DFT results

CH3C(C)CC(CH3)CHO on Ru(10-11); rev-vdW-DF2 (remark: this method missed its lab check); formation energy taking CH4(g), H2O(g) and H2(g) as reference states 4.76 eV